First-principles data

| Crystal | Symmetry | Theory | Binding energy of a hydrogen-like donor [meV] | Orbital radius of a hydrogen-like donor [Å] | Static permittivity that screens a point charge |
|---|---|---|---|---|---|
| brizziite (sodium antimonate) | - | r2SCAN meta-GGA | 144.02 | 7.1 | 7.3 |
| Li2GeTeO6 | R3 | r2SCAN meta-GGA | 108.46 | 6.7 | 10.0 |
| K3La2InO6 | C2/m | r2SCAN meta-GGA | 41.75 | 10.7 | 16.1 |
| Li3Zn2SbO6 | C2/m | r2SCAN meta-GGA | 24.70 | 15.5 | 18.6 |
| orthorhombic O3SrZn2 | Immm, #71 | r2SCAN meta-GGA | 12.99 | 27.0 | 20.5 |
| Na2CdS2 | P-3m1 | r2SCAN meta-GGA | 14.35 | 30.5 | 16.4 |
| orthorhombic cesium hydride | Cmcm, #63 | r²SCAN+rVV10 | 94.40 | 8.2 | 9.3 |
| monoclinic AlGaO3 | C2/m, #12 | r2SCAN meta-GGA | 68.15 | 11.1 | 9.5 |
| Sr2MgTeO6 | C2/m | r2SCAN meta-GGA | 45.15 | 11.1 | 14.3 |
| tetragonal Ba3In2O5Se | P4/mmm, #123 | r2SCAN meta-GGA | 4.22 | 55.3 | 31.1 |
| cubic perovskite strontium lithium hydride | - | r2SCAN meta-GGA | 31.39 | 15.3 | 14.9 |
| orthorhombic lead hafnate | Pbam, #55 | r2SCAN meta-GGA | 0.900 | 92.2 | 89.6 |
| trigonal As2CaO6 | P-31m, #162 | r2SCAN meta-GGA | 102.37 | 7.5 | 9.6 |
| ScGaO3 | R-3 | r2SCAN meta-GGA | 174.09 | 2.6 | 17.1 |
| tetragonal Cs2H4Mg | I4/mmm, #139 | r2SCAN meta-GGA | 99.45 | 8.1 | 9.0 |
| hexagonal Al4LiNO6Ra | P6_3mc, #186 | r2SCAN meta-GGA | 54.38 | 11.5 | 11.7 |
| tetragonal H5Li4Na | I4/m, #87 | DFT (PBEsol) | 22.59 | 15.4 | 19.9 |
| rhombohedral CaH3Li | R-3c, #167 | r2SCAN meta-GGA | 60.08 | 6.8 | 17.5 |
| RbYO2 | R-3m | r2SCAN meta-GGA | 74.68 | 7.1 | 13.8 |
| rhombohedral cadmium hafnate | R3c, #161 | r2SCAN meta-GGA | 11.56 | 26.1 | 23.8 |
| LiSi2N3 | Cmc21 | r2SCAN meta-GGA | 223.55 | 3.9 | 8.4 |
| trigonal BaH6MgRa | P3m1, #156 | r2SCAN meta-GGA | 35.40 | 14.7 | 13.8 |
| NaLuO2 | R-3m | r2SCAN meta-GGA | 45.40 | 12.2 | 12.9 |
| monoclinic O8Sn3Zr | P2, #3 | DFT (PBEsol) | 20.21 | 22.3 | 15.9 |
| orthorhombic yttrium oxycarbonate | Cmcm, #63 | r2SCAN meta-GGA | 192.99 | 3.4 | 12.1 |
| ZnAl2O4 spinel | Fd-3m | r2SCAN meta-GGA | 88.22 | 9.5 | 8.6 |
| monoclinic O4SnZr | P2/c, #13 | r2SCAN meta-GGA | 58.12 | 6.7 | 18.1 |
| hexagonal AcAl11N2O17Si | P6_3mc, #186 | r2SCAN meta-GGA | 56.62 | 11.0 | 11.5 |
| monoclinic InO4Rb2Sc | Pm, #6 | r2SCAN meta-GGA | 38.09 | 13.6 | 13.8 |
| trigonal Ge4Mg2O18TeZn5 | P3, #143 | r2SCAN meta-GGA | 28.92 | 19.1 | 13.0 |
| rhombohedral Se4SnSr3 | R-3m, #166 | r²SCAN+rVV10 | 8.15 | 30.0 | 30.2 |
| RbLaO2 | R-3m | r2SCAN meta-GGA | 56.37 | 7.3 | 17.9 |